Q: What does r²SCAN give for a Zn atom (bonded to 4 O; 3.63 Å from the defect) at interstitial H (charge -1; as a hydroxyl; nearest metals Zn at 2.5 Å, Zn at 2.5 Å, Zn at 2.5 Å, Zn at 2.8 Å and Ga at 3.2 Å) in amorphous indium gallium zinc oxide with an atomic ratio of In:Ga:Zn = 1:1:4 (remark: not checked against measurements; a learned potential made the glass; it may ionize in a larger cell; metals trap two of the electrons, and in HSE06 such forms are almost never as stable as charge +1; without the cell's charged background, about 0.2 eV higher per unit of positive charge; with the core hole its sign may differ)?
A: The initial-state zinc 1s core-electron binding energy minus its mean value in the film without defects is -0.07 eV and the Zn 1s binding energy shift without final-state effects, relative to the same atom in the absence of the defect is 0.12 eV.

Q: What does r²SCAN give for Zr-doped layered hexagonal Al0.75Sc0.25N with charge-compensating cation vacancies (Zr on 6.25%, vacancies on 2.08% of cation sites), layers held flat (pinned to the wurtzite polymorph's (0001) surface mesh, biaxial in-plane strain of +2%, cation disorder from a single Al32Sc12Zr3N48 SQS) (remark: not checked against measurements)?
A: The unit-cell parameter a is 3.344 Å and the c is 4.424 Å.

Task: estimate the RPBE-D3//r2SCAN+rVV10 result for SF6 adsorbed on hydroxylated β-Ga2O3(010), with 5.8 terminal OH and 5.8 bridging OH per nm² (coverage 0.73 per nm², intact) (remark: not checked against measurements).
Answer: binding energy to the surface (negative if bound) -0.23 eV

Task: estimate the r²SCAN result for an O atom (bonded to 1 In and 3 Zn; 3.53 Å from the defect) at an O vacancy (charge 0; the missing O was bonded to 1 In and 3 Zn; nearest metals Zn at 1.6 Å, Zn at 2.1 Å, Zn at 2.3 Å, In at 2.6 Å and Zn at 3.3 Å) in amorphous In-Zn oxide (In:Zn = 1:5) (remark: not checked against measurements; a learned potential made the glass; with the core hole its sign may differ).
Answer: initial-state oxygen 1s core-electron binding energy minus its mean value in the film without defects -0.01 eV and O 1s binding energy shift without final-state effects, relative to the same atom in the absence of the defect -0.04 eV